r²SCAN ΔSCF on r²SCAN+rVV10 geometries run on bare α-Al₂O₃ (0001) substrate, surface Al atom (bonded to 3 O, and to F of the adsorbate; 0.3 Å above the adsorbate-free surface's top heavy atom; one of 3 alike) beside intact adsorbed TiF4, at a coverage of 0.73/nm² (remark: its lab check passed, but had no case like this; partly dissociated, with a bond stretched by over 18%; its calibration, in a metal, may not carry over) finished: core-level Al 2p3/2 binding energy (from the vacuum level of the adsorbate-free surface, calibrated to one measured line) = 79.14 eV